Crystal	Symmetry	Functional	Remark	Result
C14H17N5OS2Zn	P-1	r2SCAN+rVV10	-	electron density-of-states effective mass 18 m0; conduction-band effective DOS at 300 K 1.9e+21 cm⁻³; splitting between the lowest and second-lowest conduction bands 0.01 eV; hole effective mass 14 m0; valence band DOS mass 11 m0; 300 K effective density of valence-band states NV 8.6e+20 cm⁻³
Mg3Zn4Ga2	C2/m	r2SCAN	-	real permittivity ε′ at 633 nm 1.5; imaginary part of the dielectric function at 633 nm 44
MgRuIr6	P4/mmm	r2SCAN	-	formation energy per atom -0.13 eV atom⁻¹
Fe2Pt	Fd-3m	r2SCAN	-	interband ε2 at 3 eV 22; interband ε2 at 5 eV 7.5
Cs3Sc3NpSe8	R-3m	r2SCAN+rVV10	-	energy separation to the next valence band of the same spin 0.03 eV
BaPt5Au7	Imm2	r2SCAN	-	interband ε2 at 0.5 eV 92; interband ε2 at 0.75 eV 48; interband ε2 at 1 eV 36; interband ε2 at 1.25 eV 29; interband ε2 at 1.5 eV 22; interband ε2 at 2 eV 16
MgSbF6	R-3	r2SCAN	-	formation energy per atom -2.86 eV atom⁻¹
NaCl-type terbium phosphide	-	HSE06	4f levels left out	calculated bandgap energy 0.00 eV
Ti5Mn4Sn	P4/mmm	r2SCAN	-	maximum sphere-projected spin moment 3.09 μ_B
C20H20AsF6O4S12	P-1	r2SCAN+rVV10	-	real permittivity ε′ at 633 nm 3.4; imaginary part of the dielectric function at 633 nm 0.11
Rb2PuF6	P-3m1	r2SCAN shifted to the HSE06 gap	-	threshold energy for direct absorption of 1 per micrometer 6.83 eV; calculated blueshift of the absorption onset from the bandgap 2.87 eV; threshold energy for direct absorption of 10 per micrometer 8.04 eV; direct optical absorption coefficient α at λ = 589 nm 0.00 per μm; ideal solar cell efficiency η (thickness L = 0.5 μm, direct absorption) 0.0 %
Nb4InSiC2	P-6m2	r2SCAN	-	incompressibility 187 GPa